compound & system & functional & remark & result \\
\hline
amorphous In-Zn oxide (In:Zn = 5:1) & In atom (bonded to 6 O; 3.71 Å from the defect) at interstitial H (charge -1; as a hydroxyl; nearest metals Zn at 2.5 Å, In at 2.7 Å, In at 2.9 Å, In at 2.9 Å and In at 3.1 Å) & r2SCAN & not checked against measurements; a learned potential made the glass; it may ionize in a larger cell; metals trap two of the electrons, and in HSE06 such forms are almost never as stable as charge +1; includes a lasting rearrangement of the glass; without the cell's charged background, about 0.2 eV higher per unit of positive charge; with the core hole its sign may differ & In 1s binding energy shift in the initial-state approximation, relative to the In mean in the pristine film 0.03 eV; initial-state In 1s core-level binding energy shift relative to the same atom in the defect-free structure -0.03 eV \\
amorphous indium gallium oxide with an atomic In:Ga ratio of 2:1 & In atom (bonded to 5 O; to 6 O without the defect; 2.17 Å from the defect) at an O vacancy (charge +2; the missing O was bonded to 3 In; nearest metals In at 2.2 Å, In at 2.3 Å, In at 2.5 Å, In at 3.4 Å and In at 3.4 Å) & r2SCAN & not checked against measurements; a learned potential made the glass; without the cell's charged background, about 0.2 eV higher per unit of positive charge; with the core hole its sign may differ & In 1s binding energy shift in the initial-state approximation, relative to the In mean in the pristine film 0.30 eV; initial-state In 1s core-level binding energy shift relative to the same atom in the defect-free structure 0.65 eV \\
amorphous indium zinc oxide with an atomic In:Zn ratio of 2:1 & In atom (neighbours O at 2.06, 2.12, 2.20 and 2.21 Å; H at 1.79 Å; nearest metal Zn at 3.25 Å; 1.79 Å from the defect) at an O vacancy holding one H (charge +1; as H on metal; the missing O was bonded to 4 In; nearest metals In at 2.1 Å, In at 2.2 Å, In at 2.4 Å, In at 2.8 Å and Zn at 3.7 Å) & r2SCAN & not checked against measurements; a learned potential made the glass; the structure isn't a minimum in HSE06; without the cell's charged background, about 0.2 eV higher per unit of positive charge; with the core hole its sign may differ & In 1s binding energy shift in the initial-state approximation, relative to the In mean in the pristine film 0.32 eV; initial-state In 1s core-level binding energy shift relative to the same atom in the defect-free structure 0.32 eV \\
In-Ga-Zn oxide (amorphous, 2:1:2 metal atomic ratio) & In atom (neighbours O at 2.10, 2.10, 2.15, 2.27, 2.34 and 2.34 Å; nearest metal Zn at 2.89 Å; 3.76 Å from the defect) at interstitial H (charge +1; as a hydroxyl; nearest metals Zn at 2.5 Å, Ga at 2.5 Å, Zn at 2.5 Å, In at 2.7 Å and In at 2.7 Å) & r2SCAN & not checked against measurements; a learned potential made the glass; includes a lasting rearrangement of the glass; without the cell's charged background, about 0.2 eV higher per unit of positive charge; with the core hole its sign may differ & In 1s binding energy shift in the initial-state approximation, relative to the In mean in the pristine film -0.10 eV; initial-state In 1s core-level binding energy shift relative to the same atom in the defect-free structure 0.45 eV \\
amorphous In-Ga-Zn oxide (In:Ga:Zn = 1:4:1) & In atom (bonded to 5 O and 1 H; to 6 O without the defect; 2.15 Å from the defect) at an O vacancy holding two H (charge 0; as two H on metals; the missing O was bonded to 3 Ga; nearest metals Ga at 2.1 Å, Ga at 2.3 Å, Ga at 2.9 Å, Zn at 3.0 Å and Ga at 3.2 Å) & r2SCAN & not checked against measurements; a learned potential made the glass; includes a lasting rearrangement of the glass; with the core hole its sign may differ & In 1s binding energy shift in the initial-state approximation, relative to the In mean in the pristine film 0.07 eV; initial-state In 1s core-level binding energy shift relative to the same atom in the defect-free structure 0.28 eV \\
amorphous indium zinc oxide with an atomic In:Zn ratio of 1:2 & In atom (bonded to 5 O; 2.98 Å from the defect) at an O vacancy holding one H (charge -1; as H on metal; the missing O was bonded to 5 Zn; nearest metals Zn at 1.8 Å, Zn at 1.9 Å, Zn at 2.1 Å, Zn at 2.2 Å and Zn at 2.3 Å) & r2SCAN & not checked against measurements; a learned potential made the glass; it may ionize in a larger cell; metals trap two of the electrons, and in HSE06 such forms are almost never as stable as charge +1; without the cell's charged background, about 0.2 eV higher per unit of positive charge; with the core hole its sign may differ & In 1s binding energy shift in the initial-state approximation, relative to the In mean in the pristine film 0.27 eV; initial-state In 1s core-level binding energy shift relative to the same atom in the defect-free structure 0.04 eV \\
amorphous indium zinc oxide with an atomic In:Zn ratio of 1:1 & In atom (bonded to 5 O; 2.68 Å from the defect) at interstitial H (charge -1; as H on metal; nearest metals Zn at 1.6 Å, In at 2.0 Å, In at 2.7 Å, Zn at 2.7 Å and Zn at 2.8 Å) & r2SCAN & not checked against measurements; a learned potential made the glass; usually not the lowest form at this charge; includes a lasting rearrangement of the glass; without the cell's charged background, about 0.2 eV higher per unit of positive charge; with the core hole its sign may differ & In 1s binding energy shift in the initial-state approximation, relative to the In mean in the pristine film 0.03 eV; initial-state In 1s core-level binding energy shift relative to the same atom in the defect-free structure 0.05 eV \\
In-Ga-Zn oxide (amorphous, 3:1:1 metal atomic ratio) & In atom (bonded to 5 O; 2.82 Å from the defect) at an O vacancy (charge +2; the missing O was bonded to 1 In and 2 Ga; nearest metals Ga at 2.1 Å, Ga at 2.2 Å, In at 2.8 Å, In at 3.4 Å and In at 3.5 Å) & r2SCAN & not checked against measurements; a learned potential made the glass; without the cell's charged background, about 0.2 eV higher per unit of positive charge; with the core hole its sign may differ & In 1s binding energy shift in the initial-state approximation, relative to the In mean in the pristine film -0.16 eV; initial-state In 1s core-level binding energy shift relative to the same atom in the defect-free structure 0.10 eV \\
In-Ga-Zn oxide (amorphous, 1:2:1 metal atomic ratio) & In atom (bonded to 6 O; 3.51 Å from the defect) at interstitial H (charge +1; as a hydroxyl; nearest metals Ga at 2.4 Å, Zn at 2.6 Å, Ga at 2.7 Å, Ga at 3.3 Å and In at 3.4 Å) & r2SCAN & not checked against measurements; a learned potential made the glass; without the cell's charged background, about 0.2 eV higher per unit of positive charge; with the core hole its sign may differ & In 1s binding energy shift in the initial-state approximation, relative to the In mean in the pristine film 0.28 eV; initial-state In 1s core-level binding energy shift relative to the same atom in the defect-free structure 0.12 eV \\
amorphous indium gallium oxide with an atomic In:Ga ratio of 3:1 & In atom (bonded to 6 O; 3.97 Å from the defect) at an O vacancy (charge 0; the missing O was bonded to 2 In and 1 Ga; nearest metals In at 1.9 Å, In at 2.1 Å, Ga at 2.1 Å, In at 3.4 Å and In at 3.5 Å) & r2SCAN & not checked against measurements; a learned potential made the glass; it may ionize in a larger cell; with the core hole its sign may differ & In 1s binding energy shift in the initial-state approximation, relative to the In mean in the pristine film -0.09 eV; initial-state In 1s core-level binding energy shift relative to the same atom in the defect-free structure 0.04 eV \\
In-Ga-Zn oxide (amorphous, 1:1:2 metal atomic ratio) & In atom (neighbours O at 2.11, 2.12, 2.14, 2.18, 2.19 and 2.30 Å; nearest metal In at 3.08 Å), pristine, quenched model 7 & r2SCAN & not checked against measurements; a learned potential made the glass & In 1s binding energy shift in the initial-state approximation, relative to the In mean in the pristine film -0.49 eV \\
amorphous InGaZnO4 (cooled at 3 K/ps) & In atom (bonded to 6 O; 3.95 Å from the defect) at an O vacancy holding one H (charge -1; as H on metal; the missing O was bonded to 1 In, 1 Ga and 1 Zn; nearest metals Ga at 1.6 Å, In at 1.9 Å, Zn at 1.9 Å, Ga at 3.2 Å and In at 3.5 Å) & r2SCAN & not checked against measurements; a learned potential made the glass; metals trap two of the electrons, and in HSE06 such forms are almost never as stable as charge +1; includes a lasting rearrangement of the glass; without the cell's charged background, about 0.2 eV higher per unit of positive charge; with the core hole its sign may differ & In 1s binding energy shift in the initial-state approximation, relative to the In mean in the pristine film -0.35 eV; initial-state In 1s core-level binding energy shift relative to the same atom in the defect-free structure -0.20 eV \\